Calculated properties

## Mo4W3Ta (space group No. 47), substitutional vanadium on the tungsten site (site 2 of 2), 1 of 12 replaced
PET-OMAD-S (machine-learned potential) results
ΔE_sub: -0.23 eV

## In8PdY2 (space group No. 123), substitutional tin on the indium site (site 1 of 3), 1 of 24 replaced
PET-OMat-S (machine-learned potential) results
ΔE_sub: -0.16 eV

## Sn2RbCsO3 (space group No. 166), substitutional nitrogen on the oxygen site, 1 of 12 replaced
PBEsol results
ΔE_sub: 4.48 eV

## Pd2F5 (space group No. 2), substitutional chlorine on the fluorine site (site 2 of 3), 1 of 20 replaced
SevenNet-l3i5 (machine-learned potential) results
ΔE_sub: 1.31 eV

## Cu3Au-type Pt3V, substitutional iridium on the platinum site, 1 of 24 replaced
PBEsol results
ΔE_sub: 0.11 eV

## Bi2Si3O9 (space group P63/m), Ag substituting for Bi, 1 in 4
r2SCAN+D3(BJ)-ATM results
ΔE_sub: 5.73 eV

## Ag8Sn (space group I4/mmm), Cu substituting for Ag (next to 10 Ag and 2 Sn), 1 in 24
HSE06 results
ΔE_sub: 0.24 eV

## ordered In0.625Ga0.375Te0.25Se0.75 (space group No. 1), substitutional bismuth on the selenium site (site 3 of 6), 1 of 12 replaced
optB88-vdW results
remark: doubtful: it includes the strain energy of another functional's geometry
ΔE_sub: 1.84 eV

## In2NiGeO6 (space group No. 146), substitutional iron on the germanium site, 1 of 4 replaced
PBEsol results
remark: doubtful: the cell isn't fully relaxed
ΔE_sub: 1.79 eV

## SrCa2Pt9 (space group R-3m), Ta substituting for Sr, 1 in 4
MACE-MPA-0 (machine-learned potential) results
ΔE_sub: 2.27 eV

## Cr2Ti2HfN5 (space group No. 160), substitutional zirconium on the titanium site (site 1 of 2), 1 of 8 replaced
PET-OMat-S (machine-learned potential) results
ΔE_sub: 0.22 eV

## C15 Cr2Ta, substitutional sodium on the chromium site, 1 of 16 replaced
PBEsol results
ΔE_sub: 4.74 eV

## Rb2TeCl2Br4 (space group I4/m), Sb substituting for Te, 1 in 4
LDA results
remark: doubtful: it includes the strain energy of another functional's geometry
ΔE_sub: -0.51 eV

## ordered Ga0.25Al0.75As (space group No. 121), substitutional cadmium on the aluminum site (site 1 of 2), 1 of 12 replaced
PBEsol results
ΔE_sub: 1.43 eV

## ordered Ga0.625Al0.375P0.75As0.25 (space group No. 8), substitutional zinc on the aluminum site (next to 3 As and 1 P), 1 of 6 replaced
r2SCAN+rVV10+SOC results
remark: doubtful: it includes the strain energy of another functional's geometry
ΔE_sub: 1.34 eV

## Cu6Pd (space group No. 166), substitutional platinum on the copper site (site 3 of 3), 1 of 24 replaced
PET-OMat-S (machine-learned potential) results
ΔE_sub: -0.52 eV

## AlGa2Ni3 (space group No. 164), substitutional silicon on the gallium site, 1 of 12 replaced
r2SCAN+SOC results
ΔE_sub: -0.20 eV

## Cd4Mg2SSe5 (space group No. 6), substitutional tellurium on the selenium site (site 1 of 5), 1 of 10 replaced
PBEsol results
ΔE_sub: 0.65 eV

## BeHg3Te4 (space group Amm2), Au substituting for Hg (site 2 of 2), 1 in 12
r2SCAN+D4 results
ΔE_sub: 0.62 eV

## Cd3Se2Te (space group No. 44), substitutional bismuth on the selenium site, 1 of 10 replaced
PBEsol results
ΔE_sub: 2.39 eV

## AlGaMgO4 (space group No. 8), substitutional lead on the aluminum site (6-fold site), 1 of 8 replaced
r2SCAN results
ΔE_sub: 7.70 eV

## ordered BaIn2.5Ga1.5 (space group No. 21), substitutional cadmium on the indium site (site 2 of 4), 1 of 15 replaced
PBEsol results
ΔE_sub: -0.02 eV

## SnCuLa3S7 (space group No. 173), substitutional silver on the copper site, 1 of 4 replaced
PET-OMat-S (machine-learned potential) results
ΔE_sub: 0.44 eV

## ordered Mg0.25Cd0.75S0.75Te0.25 (space group No. 8), substitutional antimony on the tellurium site (next to 3 Cd and 1 Mg), 1 of 4 replaced
r2SCAN results
ΔE_sub: 1.77 eV